Calculations on KNa2MgH5 [Immm] with r2SCAN+D4 yield a hole effective mass (harmonic mean over directions) of 1.060 m0.
With DFT (PBEsol), we obtain for Li2TiO3 [Cmmm] a hole effective mass (harmonic mean over directions) of 1.370 m0.
Calculations on Cs2ZnF4 [I4/mmm] with DFT (PBEsol) (remark: doubtful) yield a hole effective mass (harmonic mean over directions) of 4.573 m0.
Calculations on Li6OTe2 [P-3m1] with DFT (PBEsol) yield a hole effective mass (harmonic mean over directions) of 0.433 m0, a G_VRH of 22.36 GPa, a VRH Young's modulus of 55.63 GPa, a C11 of 74.16 GPa and a C12 of 23.44 GPa.
Calculations on BaPdO3 [C2/m] with OFR2 (remark: doubtful) yield a hole effective mass (harmonic mean over directions) of 2.347 m0.
With DFT (PBEsol), we obtain for Sr2ZnCdO2S2 [Cm] a hole effective mass (harmonic mean over directions) of 0.501 m0, a G_VRH of 27.93 GPa, a VRH Young's modulus of 73.17 GPa, a Poisson's ratio (Hill) of 0.310 and a longitudinal sound speed in the polycrystalline material of 4.698 km s⁻¹.
With DFT (PBEsol), we obtain for RbNaZnS2 [C2/c] a hole effective mass (harmonic mean over directions) of 0.881 m0.
With HLE17, we obtain for Al2SnO5 [Cmcm] (remark: doubtful) a hole effective mass (harmonic mean over directions) of 2.882 m0.
With r2SCAN meta-GGA, we obtain for SrZn2P2 [P-3m1] (pressurized to 6 GPa) a hole effective mass (harmonic mean over directions) of 0.237 m0.
With r2SCAN+D3(BJ), we obtain for Ba3La4O9 [R32] a hole effective mass (harmonic mean over directions) of 2.386 m0.
With DFT (PBEsol), we obtain for ordered AlP0.25As0.5Sb0.25 [I-42m] a hole effective mass (harmonic mean over directions) of 0.269 m0, a G_VRH of 37.60 GPa, a VRH Young's modulus of 95.69 GPa, a C11 of 104.5 GPa and a C12 of 52.76 GPa.
Calculations on Mg2Si2P3Bi [C2] with DFT (PBEsol) yield a hole effective mass (harmonic mean over directions) of 0.249 m0, a G_VRH of 24.77 GPa, a VRH Young's modulus of 65.36 GPa, a Poisson's ratio (Hill) of 0.320 and a longitudinal sound speed in the polycrystalline material of 5.045 km s⁻¹.